r2SCAN+rVV10 run on SbTe3 (C2/m) finished: nearest neighbours (Sb–Te) = 3.10 Å, nearest neighbours (Te–Te) = 3.19 Å
r2SCAN meta-GGA run on Ag3Sc3AlS8 (R-3m) finished: nearest neighbours (Al–S) = 2.45 Å, nearest neighbours (Sc–S) = 2.55 Å, nearest neighbours (Ag–S) = 2.71 Å
r2SCAN+rVV10 run on C18H46Cl2N2O2Si2 (P-1) finished: nearest neighbours (N–H) = 1.04 Å, nearest neighbours (H–C) = 1.09 Å, nearest neighbours (C–O) = 1.41 Å, nearest neighbours (C–C) = 1.51 Å, nearest neighbours (Si–O) = 1.66 Å, nearest neighbours (H–Cl) = 2.00 Å
r2SCAN meta-GGA run on Ca2PdGa3Al4 (P-4m2) finished: nearest neighbours (Ga–Al) = 2.53 Å, nearest neighbours (Pd–Al) = 2.53 Å, nearest neighbours (Ca–Al) = 3.22 Å
r2SCAN meta-GGA run on ScPd3Pt (C2/m) finished: nearest neighbours (Sc–Pd) = 2.71 Å, nearest neighbours (Sc–Pt) = 2.72 Å, nearest neighbours (Pd–Pt) = 2.76 Å
r2SCAN meta-GGA run on ZrCrMn (Pm) finished: nearest neighbours (Cr–Mn) = 2.51 Å, nearest neighbours (Cr–Cr) = 2.52 Å, nearest neighbours (Mn–Mn) = 2.52 Å, nearest neighbours (Zr–Mn) = 2.95 Å
r2SCAN+rVV10 run on KPb2InBr6 (R3) finished: nearest neighbours (Pb–Br) = 2.98 Å, nearest neighbours (K–Br) = 3.25 Å, nearest neighbours (In–Br) = 3.31 Å
r2SCAN meta-GGA run on SrPtRhO6 (P312) finished: nearest neighbours (Rh–O) = 1.95 Å, nearest neighbours (Pt–O) = 1.98 Å, nearest neighbours (Sr–O) = 2.51 Å
r2SCAN meta-GGA run on MgAu5Zn6 (Immm) finished: nearest neighbours (Au–Zn) = 2.66 Å, nearest neighbours (Mg–Au) = 2.85 Å
r2SCAN meta-GGA run on Sc4N2S3 (C2/m) finished: nearest neighbours (Sc–N) = 1.98 Å, nearest neighbours (Sc–S) = 2.55 Å
r2SCAN meta-GGA run on Y2Rh3Au (R-3m) finished: nearest neighbours (Rh–Au) = 2.68 Å, nearest neighbours (Y–Rh) = 3.14 Å
r2SCAN meta-GGA run on CuInZrS3 (P21/m) finished: nearest neighbours (Cu–S) = 2.30 Å, nearest neighbours (Zr–S) = 2.51 Å, nearest neighbours (In–S) = 3.14 Å
r2SCAN+rVV10 run on FrLi3I4 (Pm) finished: nearest neighbours (Li–I) = 2.72 Å, nearest neighbours (Fr–I) = 3.89 Å
r2SCAN+U+rVV10 run on CsSrMn2Br8 (P-3) finished: nearest neighbours (Mn–Br) = 2.44 Å, nearest neighbours (Sr–Br) = 3.02 Å, nearest neighbours (Cs–Br) = 3.96 Å
r2SCAN meta-GGA run on Sc3CNS (P-3m1) finished: nearest neighbours (Sc–C) = 2.24 Å, nearest neighbours (Sc–N) = 2.26 Å, nearest neighbours (Sc–S) = 2.57 Å
r2SCAN+U run on LuCo(CO3)2 (R-3) finished: nearest neighbours (C–O) = 1.29 Å, nearest neighbours (Lu–O) = 2.23 Å, nearest neighbours (Co–O) = 2.25 Å